Simulation summary

Q: What does PBEsol give for lead substituting for tin in Y6NiSn2 [P-62m, #189] (on 1 of 6 sublattice sites)?
A: The N(E) within ~0.4 eV of EF is 1.234 states/eV per atom.

Task: estimate the PBEsol result for L12 NbCo3 [Pm-3m, #221].
Answer: N(E) within ~0.4 eV of EF 1.089 states/eV per atom

Q: What does r2SCAN+D3(BJ) give for Ni10As2TeSe3 [Amm2, #38]?
A: The N(E) within ~0.4 eV of EF is 0.700 states/eV per atom and the energy of mixing ΔE_mix (reference states: Ni5AsTe2 and Ni5AsSe2, both in space group I4/mmm) is 0.187 meV atom⁻¹.

Task: estimate the r2SCAN+SOC result for silicon substituting for germanium in BaInGa2Ge [C2, #5] (on 1 of 5 sublattice sites).
Answer: N(E) within ~0.4 eV of EF 0.304 states/eV per atom

Task: estimate the PBEsol result for tantalum substituting for scandium in Sc2IrAl [Fm-3m, #225] (on 1 of 16 sublattice sites).
Answer: N(E) within ~0.4 eV of EF 0.489 states/eV per atom

Task: estimate the HSE06 result for Au5Al2 [P-1, #2].
Answer: N(E) within ~0.4 eV of EF 0.235 states/eV per atom

Task: estimate the HSE12s result for Cl substituting for S (site 2 of 4) in NbW3S4Te4 [Pm] (1 in 8).
Answer: N(E) within ~0.4 eV of EF 0.248 states/eV per atom

Q: What does r²SCAN give for Ta2Nb2N5 [Cm, #8]?
A: The N(E) within ~0.4 eV of EF is 0.199 states/eV per atom and the energy of mixing ΔE_mix (reference states: Ta4N5 and Nb4N5, both in space group I4/m) is -12.29 meV atom⁻¹.

Task: estimate the r²SCAN result for iron substituting for manganese in YCuMnTe3 [Cmcm, #63] (on 1 of 6 sublattice sites).
Answer: N(E) within ~0.4 eV of EF 0.119 states/eV per atom, spin polarization P close to the Fermi level -27.80 %, total spin magnetic moment of the cell 28.93 Bohr magnetons and highest spin moment of any atom 4.399 Bohr magnetons

Q: What does r²SCAN give for MnPt4Co4 [I4/mmm, #139]?
A: The N(E) within ~0.4 eV of EF is 0.792 states/eV per atom, the spin polarization P close to the Fermi level is -43.11 % and the highest spin moment of any atom is 3.846 Bohr magnetons.

Q: What does SOGGA11 give for a neutral Bi-on-Te antisite (site 1 of 3) in Sn4BiTe5 [R-3m] (30-atom cell)?
A: The N(E) within ~0.4 eV of EF is 0.372 states/eV per atom.

Task: estimate the PBEsol result for Ca2Pd9Bi [P4/mmm, #123].
Answer: N(E) within ~0.4 eV of EF 0.688 states/eV per atom

Task: estimate the PBEsol result for zinc substituting for nickel (site 1 of 2) in Pt5Ni3 [P4/mmm, #123] (16.7% Zn substitution).
Answer: N(E) within ~0.4 eV of EF 1.299 states/eV per atom, spin polarization P close to the Fermi level -26.06 % and highest spin moment of any atom 0.734 Bohr magnetons

Task: estimate the N12 result for Ti6C2N [P42/mnm, #136].
Answer: N(E) within ~0.4 eV of EF 0.630 states/eV per atom

Task: estimate the LDA result for chromium substituting for cobalt in L12-ordered CoPt3 (on 1 of 8 sublattice sites).
Answer: N(E) within ~0.4 eV of EF 1.424 states/eV per atom, spin polarization P close to the Fermi level -33.35 % and highest spin moment of any atom 1.991 Bohr magnetons

Task: estimate the HSE06 result for Ir3Co11 [P-6m2, #187].
Answer: N(E) within ~0.4 eV of EF 0.309 states/eV per atom, spin polarization P close to the Fermi level -20.34 % and highest spin moment of any atom 2.317 Bohr magnetons

Task: estimate the AM05 result for CoNi2Cu3Al6 [Cmmm].
Answer: N(E) within ~0.4 eV of EF 0.322 states/eV per atom

Q: What does HSE06+D3(BJ) give for Au substituting for Ta (site 1 of 2) in 4Hb-TaSe2 [P63/mmc] (6.25% Au) (remark: doubtful: the cells may differ in a second way, such as a distortion that only some of them made, so their differences needn't come from the stated change)?
A: The N(E) within ~0.4 eV of EF is 0.402 states/eV per atom.

Q: What does OFR2 give for a neutral tin antisite on the mercury site in Cu2HgSnSe3Te [Cm, #8] (supercell size: 32 atoms)?
A: The N(E) within ~0.4 eV of EF is 0.146 states/eV per atom.

Q: What does r2SCAN+SOC give for neutral interstitial nitrogen in TiNbZn2 [P4/mmm, #123] (supercell size: 32 atoms)?
A: The N(E) within ~0.4 eV of EF is 0.586 states/eV per atom.

Q: What does HSE06 give for zinc substituting for niobium in D022 NbAl3 (on 1 of 9 sublattice sites)?
A: The N(E) within ~0.4 eV of EF is 0.153 states/eV per atom.

Q: What does PBEsol give for mercury substituting for aluminum in B2 CoAl [Pm-3m, #221] (on 1 of 16 sublattice sites)?
A: The N(E) within ~0.4 eV of EF is 0.501 states/eV per atom.

Q: What does r2SCAN+SOC give for a neutral Y vacancy (site 2 of 2) in Y6GaTe5 [C2/m] (36-atom cell)?
A: The N(E) within ~0.4 eV of EF is 0.369 states/eV per atom.

Task: estimate the HSE06 result for a neutral Pd vacancy (site 1 of 5) in Pd14AuBi [P4/mmm] (32-atom cell).
Answer: N(E) within ~0.4 eV of EF 0.870 states/eV per atom